DFT results

- BiAlPAs (space group P3m1, No. 156): r²SCAN D(E) averaged from about 0.4 eV below to about 0.4 eV above EF 0.288 states/eV per atom
- Zr5CuPb3 (space group P63/mcm, No. 193): MACE-MPA-0 (machine-learned potential) (remark: without LO-TO splitting) highest-frequency Γ mode without LO–TO splitting 201 cm⁻¹